First-principles data

1. Bi₃SbSeTe₅ (R3m), (0001)-plane biaxial strain: +1%: rev-vdW-DF2 V/N 33.5 Å³/atom